{"formula": "ordered SnS1.5Se0.25Te0.25", "sg": "No. 160", "case": "neutral V_S (site 2 of 2), 24-atom host supercell, chemical potentials taken from the elemental phases", "xc": "HSE06", "remark": "doubtful: it includes the strain energy of another functional's geometry", "E_f [eV]": 1.42}